Simulation summary

## non-crystalline In–Ga–Zn oxide with [In]:[Ga]:[Zn] = 2:1:2, Zn atom (bonded to 4 O; 3.71 Å from the defect) at an O vacancy (charge +2; the missing O was bonded to 2 In, 1 Ga and 1 Zn; nearest metals Ga at 2.1 Å, Zn at 2.4 Å, In at 2.4 Å, In at 2.7 Å and Ga at 3.0 Å)
HSE06 on r2SCAN geometries results
remark: such values missed their lab check; a learned potential made the glass; includes a lasting rearrangement of the glass
quadrupole coupling C_Q of ⁶⁷Zn: 31.3 MHz

## amorphous Ga-Zn mixed oxide with a molar Ga-to-Zn ratio of 1:5, Zn atom (bonded to 4 O; 3.84 Å from the defect) at an O vacancy holding one H (charge -1; as H on metal; the missing O was bonded to 2 Ga and 1 Zn; nearest metals Ga at 1.6 Å, Zn at 2.0 Å, Ga at 2.9 Å, Zn at 3.0 Å and Zn at 3.3 Å)
HSE06 on r2SCAN geometries results
remark: such values missed their lab check; a learned potential made the glass; metals trap two of the electrons, and in HSE06 such forms are almost never as stable as charge +1
quadrupole coupling C_Q of ⁶⁷Zn: 27.1 MHz

## amorphous In-Zn mixed oxide with a molar In-to-Zn ratio of 1:5, Zn atom (bonded to 4 O at 1.94 to 2.04 Å), quenched structure 6, no defects
r²SCAN results
remark: such values missed their lab check; a learned potential made the glass
quadrupole coupling C_Q of ⁶⁷Zn: 12.4 MHz
field-gradient asymmetry η: 0.82

## non-crystalline In–Ga–Zn oxide with [In]:[Ga]:[Zn] = 5:1:3, Zn atom (bonded to 5 O; to 4 O without the defect; 3.18 Å from the defect) at interstitial H (charge -1; as a hydroxyl; nearest metals Zn at 2.5 Å, Zn at 2.8 Å, In at 2.8 Å, In at 2.8 Å and Zn at 2.8 Å)
HSE06 on r2SCAN geometries results
remark: such values missed their lab check; a learned potential made the glass; it may ionize in a larger cell; metals trap two of the electrons, and in HSE06 such forms are almost never as stable as charge +1; includes a lasting rearrangement of the glass; the sign means little, as η is near 1
quadrupole coupling C_Q of ⁶⁷Zn: -24.2 MHz

## amorphous In-Ga-Zn oxide (In:Ga:Zn = 2:1:3), Zn atom (bonded to 4 O at 1.96 to 2.01 Å), defect-free, quenched sample 7
r²SCAN results
remark: such values missed their lab check; a learned potential made the glass
quadrupole coupling C_Q of ⁶⁷Zn: 24.0 MHz
field-gradient asymmetry η: 0.28

## amorphous Ga-Zn mixed oxide with a molar Ga-to-Zn ratio of 1:2, Zn atom (neighbours O at 1.87, 1.88 and 1.99 Å; nearest metal Zn at 2.84 Å; 2.83 Å from the defect) at an O vacancy (charge +2; the missing O was bonded to 2 Ga and 1 Zn; nearest metals Zn at 2.8 Å, Ga at 2.9 Å, Ga at 3.0 Å, Zn at 3.0 Å and Ga at 3.3 Å)
LAK on r2SCAN geometries results
remark: such values missed their lab check; a learned potential made the glass; includes a lasting rearrangement of the glass
quadrupole coupling C_Q of ⁶⁷Zn: 53.0 MHz
field-gradient asymmetry η: 0.49

## amorphous In-Zn mixed oxide with a molar In-to-Zn ratio of 1:3, Zn atom (bonded to 4 O at 1.89 to 2.07 Å), quenched structure 5, no defects
HSE06 on r2SCAN geometries results
remark: such values missed their lab check; a learned potential made the glass; the sign means little, as η is near 1
quadrupole coupling C_Q of ⁶⁷Zn: 19.9 MHz

## non-crystalline In–Ga–Zn oxide with [In]:[Ga]:[Zn] = 5:1:6, Zn atom (bonded to 5 O at 1.92 to 2.40 Å), quenched structure 7, no defects
r²SCAN results
remark: such values missed their lab check; a learned potential made the glass; the sign means little, as η is near 1
quadrupole coupling C_Q of ⁶⁷Zn: 11.3 MHz
field-gradient asymmetry η: 0.98